DFT results

| Compound | Case | Theory | Remark | Result |
|---|---|---|---|---|
| amorphous InGaZnO4 (cooled at 270 K/ps) | O atom (bonded to 1 In and 2 Zn; 3.51 Å from the defect) at interstitial H (charge -1; as H on metal; nearest metals Zn at 1.7 Å, Zn at 1.7 Å, Zn at 2.4 Å, Zn at 2.5 Å and Zn at 3.0 Å) | r2SCAN | such values missed their lab check; a learned potential made the glass; usually not the lowest form at this charge | C_Q (e²qQ/h) of ¹⁷O 4.91 MHz; asymmetry parameter η of the electric field gradient tensor 0.38 |
| amorphous HfO2 with 6.7 OH/nm² | reaction [CH3S]* + HfCp(NMe2)3 → NMe2* + [CH3S]Hf(C5H5)(NMe2)2 (HfCp(NMe2)3 = (cyclopentadienyl)tris(dimethylamido)hafnium) at a full inhibitor layer of methanethiol (bound by MeSH + OH* → CH3S* + H2O; 3.3 per nm²), less one molecule per cell,, 1.19 nm² cell | r2SCAN+rVV10 | not checked against measurements; one patch of a glass that a learned potential made | transition-state energy referenced to the reactants at infinite separation -0.10 eV; ΔE‡ (from the adsorbed state) 1.13 eV; reaction energy from the separated reactants to the adsorbed products -0.85 eV; energy of the separated products relative to the separated reactants 0.19 eV |
| gas-phase reaction AlH3(N(CH3)3) → AlH3 + N(CH3)3 | - | a collision-limit estimate on r2SCAN-D4//PBE0-D3(BJ) with Lindemann falloff | not checked against measurements | decadic logarithm of the maximum rate coefficient in s⁻¹ at 300 °C in 100 Pa of N2 4.1 |
| oxidation of the Ge–Si bond in SiGe (modeled by the cluster Ge(SiH3)(OH)2-SiH3) by H2O2 combined with HF in aqueous solution | 3 further explicit waters, etchant at 1 mol/L, its parts already together, multistep oxidation | LC-ωPBE-D3(BJ)/SMD//B3LYP-D4 | this method missed its lab check; the change with temperature is unreliable; ωB97M-V's barriers for Ge and SiGe are far above those from measured etch rates | log10 of the Eyring rate constant per bond (s⁻¹) at 80 °C and 1 M preassociated etchant -2.7 |
| gas-phase reaction Rh(hfac)(CO)2 + H2 → RhH(CO)2 + Hhfac | hfac: hexafluoroacetylacetonato | ωB97M(2)//PBE0-D3(BJ) | not checked against measurements | ΔH(298 K) of reaction 176.1 kJ mol⁻¹ |
| cluster of 5 Rh atoms on Ti(0001) | lowest form found, unreacted with the surface | PBEsol | the same calculation in r2SCAN+rVV10 missed its lab check; includes a change of the slab's own moment; a larger cell may hold a lower, longer shape; the program warned about an electronic state; the slab's magnetism may be an artefact | −E_form per atom of the adsorbed cluster, relative to isolated adatoms (positive = stable) -0.05 eV; dissociation energy for loss of one atom as an isolated adatom -0.09 eV |
| gas-phase reaction As(vinyl)3 → As(vinyl)2 + vinyl | - | CCSD(T)//PBE0-D3(BJ) | not checked against measurements | bond dissociation energy at 298 K (as an enthalpy) 282.4 kJ mol⁻¹ |
| tantalum at the coincidence-lattice interface of molybdenum (110) with the nitrogen-terminated (111) face of TiN | one solute atom per 0.98 nm², matched at 14:13 surface cells, rotated by 0.8°, TiN strained by 0.2% and -2.7% | RPBE | the same calculation in r2SCAN missed its lab check; an idealized interface, with no sites tried inside the TiN; the fracture surfaces are metastable | solute-induced change in the work of separation per solute atom in the Rice-Wang model, solute on the TiN side after fracture (negative = embrittling) -1.34 eV |
| rhombohedral (R3m) InGaZnO4 in which 4% of the In is replaced by Si ([Si] = 4.9×10²⁰ cm⁻³) | crystal with Ga and Zn in separate layers, periodic array of neutral dopants, at the undoped r2SCAN lattice, no spin-orbit coupling | TASK on r2SCAN geometries | not checked against measurements | rms electron–defect scattering matrix element of the dopant multiplied by supercell volume Ω, for q = 0.50 Å⁻¹ at 0.80 eV from the conduction band edge 30 eV Å³ |
| isolated slab with 5 metal-atom layers built from bulk ferroelectric Pca21 ZrO2 in the (111) orientation | polar axis c, with 3 HCl taken up on each face per 46 Å² cell | r2SCAN+rVV10 | not checked against measurements; it may have no barrier to the lower form; only metastable | mean bond length of Cl bound to 1 cation (at the polarization's positive face) 2.59 Å; mean Bader charge of Cl bound to 1 cation (at the polarization's positive face) -0.71 e; mean cation–Cl bond length for 2-coordinate Cl on the positively polarized surface 2.72 Å; average Bader charge of 2-fold coordinated Cl on the positive polar surface -0.70 e; mean cation–Cl bond length for 3-coordinate Cl on the positively polarized surface 2.72 Å; average Bader charge of 3-fold coordinated Cl on the positive polar surface -0.68 e |
| the gas-phase dissociative electron attachment e⁻ + BF → B⁻ + F | - | r2SCAN-D4//ωB97X-D3(BJ) | not checked against measurements | thermodynamic threshold energy at 0 K 7.15 eV |
| elementary step CNH2* + * → NH2* + C* on Ir(111) | - | harmonic transition-state theory on r2SCAN+rVV10//rev-vdW-DF2 | the same calculation in rev-vdW-DF2 missed its lab check on barriers | log10 of the forward rate constant in s⁻¹ at 200 °C -5.9; log10 of the forward rate constant in s⁻¹ at 300 °C -2.7; log10 of the forward rate constant in s⁻¹ at 400 °C -0.4; log10 of the backward rate constant in site⁻¹ s⁻¹ at 300 °C and unit coverages 0.7 |